Task: estimate the transition-state theory on r²SCAN-D4//PBE0-D3(BJ) result for the gas-phase reaction In(vinyl)3 → InH(vinyl)2 + C2H2 (remark: not checked against measurements).
Answer: log10 k_uni (s⁻¹) in the high-pressure limit at 200 °C -9.0, log10 k_uni (s⁻¹) in the high-pressure limit at 300 °C -4.8 and log10 k_uni (s⁻¹) in the high-pressure limit at 400 °C -1.9